Simulation summary

## tetragonal HfRh₄NiZn₂ (P4/mmm), neutral zinc-on-rhodium antisite, 32-atom simulation cell
r2SCAN results
density of electronic states g(E) within roughly 0.4 eV on either side of the Fermi level: 0.450 states/eV per atom
spin polarisation near the Fermi level: -34.51 %
total magnetic moment per cell: 6.605 μB
largest local spin magnetic moment μ_spin: 1.091 μB

## tetragonal Rb₂RuCl₅Br(100) surface (I4mm), 3.5 Å slab
HSE06 results
E_vac − E_CBM: 5.08 eV